Simulation summary

r2SCAN meta-GGA predicts that Cd on Cu's site at the extrinsic stacking fault on (111) in Cu in Fm-3m has a Bader charge of Cd (on the site nearest the fault plane) of 0.19 e, a distance from Cd to its nearest atom (on the site nearest the fault plane) of 2.599 Å, a Bader charge of Cd (far from the fault) of 0.19 e, a distance from Cd to its nearest atom (far from the fault) of 2.598 Å and a relaxation volume (far from the fault) of 8.5 Å³. ωB97M-V//ωB97X-D3(BJ) gives the gas-phase dissociative ionization e⁻ + AlBr3(NHMe2) → AlBr2(NHMe2) + Br⁺ + 2 e⁻ (remark: not checked against measurements) a thermochemical threshold energy at 0 K of 16.36 eV. optB88-vdW//rev-vdW-DF2 predicts that H(ads) on Ru(0001) with an existing C<sub>2</sub>H<sub>5</sub> coverage of 3.9 nm⁻² (lateral cell area: 1.02 nm²) (remark: the same calculation in rev-vdW-DF2 missed its lab check on clean surfaces) has a formation energy (against H2(g)) of -0.43 eV and a change in adsorption energy from the clean surface (positive if weaker) of 0.12 eV. RPBE//r2SCAN+rVV10 gives the removal of one surface atom as InF3(g) on hydroxylated cubic bixbyite In<sub>2</sub>O<sub>3</sub>(111) (initial bridging OH density 3.4 nm⁻²) at an adsorbed HF coverage of 3.4 nm⁻² (A = 1.78 nm² per surface cell) (remark: not checked against measurements; a rebuilt layer, which a real surface needn't reach; an upper bound) a removal energy (at the easiest site found, with any ligands taken from the surface) of 3.12 eV. ωB97M-V//r2SCAN+rVV10 gives the reaction Ru(tmm)(CO)3 → Ru(tmm)(CO)2* + CO (Ru(tmm)(CO)3 = tricarbonyl(trimethylenemethane)ruthenium) at a full inhibitor layer of ethanol (bound by EtOH + OH* → C2H5O* + H2O; 4.7 per nm²) on non-crystalline Ta<sub>2</sub>O<sub>5</sub> with 4.7 surface OH groups per square nanometer (slab cell with a surface area of 1.27 nm²) (remark: not checked against measurements; a surface atom is drawn up, over an unknown barrier; from a constrained structure, not a true saddle; one patch of a glass that a learned potential made; the slab has a lower form) a transition-state energy (relative to the separated reactants) of 3.16 eV, an activation barrier (from the adsorbed state) of 3.74 eV and a shift of the transition-state energy by the inhibitor (inhibited less uninhibited surface, each at its best site) of 2.52 eV. DD-r2SCAN predicts that Ge on Si's site in alpha-quartz SiO2 in P3221 (net spin 0 μB at charge 0 and 1 μB at charge -1) (remark: the same atoms are lower as another defect; such values missed their lab check) has a vertical photoionization energy (electron release from charge -1) of 4.50 eV and a vertical emission energy if radiative (hole capture at charge -1) of 6.08 eV. r2SCAN with a full core hole predicts that an O atom (neighbours Ga at 1.85 Å (which has 4 O), Ga at 1.96 Å (5 O), Zn at 2.08 Å (5 O), In at 2.19 Å (5 O)) in amorphous In-Ga-Zn oxide (In:Ga:Zn = 1:2:1) (defect-free, quenched sample 2, 1 eV broadening, energy scale calibrated to ZnO's measured peak) (remark: not checked against measurements; a learned potential made the glass) has a peak cross-section of the O K-edge absorption (1st of 3 peaks) of 1.10 Mb, a peak cross-section of the O K-edge absorption (2nd of 3 peaks) of 0.83 Mb and a peak cross-section of the O K-edge absorption (3rd of 3 peaks) of 0.72 Mb. HSE06 hybrid DFT gives a Si–H defect pair (Si<sub>Y</sub>–H<sub>i</sub>) in bixbyite Y<sub>2</sub>O<sub>3</sub> (charge-state-specific ground-state geometry) (remark: its two charges lie on unlike sites or axes; not checked against measurements) a transition level above the valence band top at a hydrostatic volume change of -1.5% (+2/0) of 3.672 eV, a transition level above the valence band top at a hydrostatic volume change of +1.5% (+2/0) of 3.534 eV, a transition level above the valence band top at -2% biaxial strain in the (001) plane in the most favourable orientation (+2/0) of 3.700 eV, a transition level above the valence band top at +2% biaxial strain in the (001) plane in the most favourable orientation (+2/0) of 3.500 eV, a transition level above the valence band top at -1% strain under uniaxial stress along [110] in the most favourable orientation (+2/0) of 3.618 eV and a transition level above the valence band top at +1% strain under uniaxial stress along [110] in the most favourable orientation (+2/0) of 3.576 eV. r2SCAN+rVV10 predicts that polar orthorhombic (Pca21) ZrO2 with Y on 6.25% of the cation sites and compensating vacancies on 1.56% of the O sites ((111) film at -1% biaxial strain, one quasi-random Zr30Y2O63 cell, uniform polarization reversal through the tetragonal structure) (remark: not checked against measurements) has a switching barrier of 32.4 meV per formula unit, an energy of the reversed state relative to the start, with the dopants left in place of 15.5 meV per formula unit, a spontaneous polarization (half the charge switched along c) of 49.7 μC/cm² and a spontaneous polarization (normal to the film) of 29.2 μC/cm². PBEsol ΔSCF on r2SCAN geometries predicts that an O atom (bonded to 3 Hf at 2.03 to 2.16 Å; 2.2 Å from the defect's centre; 4.1 Å into the amorphous HfO2 from the electrode's outer plane) at an O vacancy (4.2 Å into the amorphous HfO2 from the electrode's outer plane) in a stack of amorphous HfO2 between TiN(001) electrodes with 5.2 more O per nm² (remark: atoms' shifts narrowly missed their lab check; one small model of the interface; the stack has a lower, rebuilt form; includes a wider rearrangement of the stack; the oxide's binding energies are probably too high) has a core-level O 1s binding energy (from the Fermi level, calibrated to one measured line) of 530.63 eV. r2SCAN+rVV10 gives layered hexagonal (held flat) AlN with Cr on 8.33% of the cation sites (stress-free, one quasi-random Al44Cr4N48 cell) a mean Bader charge of Al of 2.53 e, a mean Bader charge of Cr of 1.60 e and a mean Bader charge of N of -2.45 e. DD-RSH-CAM predicts that In at the Si position (In<sub>Si</sub>) in zircon-type HfSiO<sub>4</sub> (remark: this charge state isn't settled) has a distance from the In atom to its nearest neighbour, O (charge +3) of 1.94 Å, a displacement of the In atom from the lattice site (charge +3) of 1.68 Å, a distance from the In atom to its nearest neighbour, O (charge +2) of 1.91 Å, a displacement of the In atom from the lattice site (charge +2) of 1.43 Å, a distance from the In atom to its nearest neighbour, O (charge -1) of 1.94 Å and a displacement of the In atom from the lattice site (charge -1) of 0.00 Å.